We ran r2SCAN on Cs2KGaF6 [Fm-3m] and found that its density is 4.484 g/cm3, its nearest-neighbor distance averaged over all atoms is 2.235 Å, its unit-cell parameter a is 8.979 Å and its average distance from the Ga site to its 6 nearest neighbors is 1.913 Å.

We ran PBEsol on tetragonal Bi2NiSc [P4/nmm] and found that its density is 10.02 g/cm3, its nearest-neighbor distance averaged over all atoms is 2.828 Å, its unit-cell parameter a is 4.422 Å, its c is 8.841 Å and its average distance from the Sc site to its 13 nearest neighbors is 3.159 Å.